Calculations on SrPdO3 in P63/mmc (on the lattice of BaPdO3) with hybrid DFT (HSE06) yield a calculated direct band gap of 3.619 eV and a hole conductivity effective mass (directional harmonic mean) of 2.278 m0.

Calculations on SnPSe in Pnna with r2SCAN+rVV10 yield a calculated direct band gap of 1.602 eV.